Computed values

r²SCAN+rVV10 run on ZnAg2Br4 (I-42m, tetragonal) finished: elastic shear modulus = 2.7 GPa, Young's modulus = 7.8 GPa, negative ratio of transverse to axial strain = 0.42, calculated density = 4.90 g cm⁻³, bulk modulus = 14.5 GPa, universal anisotropy index A^U = 1.6
r²SCAN+rVV10 run on BiBa2 (I4/mmm, tetragonal) finished: elastic shear modulus = 15.6 GPa, Young's modulus = 38.6 GPa, negative ratio of transverse to axial strain = 0.24, calculated density = 6.04 g cm⁻³, bulk modulus = 23.9 GPa, universal anisotropy index A^U = 0.40
r2SCAN meta-GGA run on Pt6ZrY (P4/mmm, tetragonal) finished: elastic shear modulus = 90.0 GPa, Young's modulus = 236 GPa, negative ratio of transverse to axial strain = 0.31, calculated density = 16.8 g cm⁻³, bulk modulus = 210 GPa, universal anisotropy index A^U = 0.36
r2SCAN meta-GGA run on RuV6Si (Pm-3, cubic) finished: elastic shear modulus = 99.8 GPa, Young's modulus = 260 GPa, negative ratio of transverse to axial strain = 0.30, calculated density = 6.91 g cm⁻³, bulk modulus = 223 GPa, universal anisotropy index A^U = 0.11